- BaPuO3 (space group Pnma), (010) surface, ending in BaO over O, from the bulk band edges: HSE06 conduction band minimum below the vacuum level 0.80 eV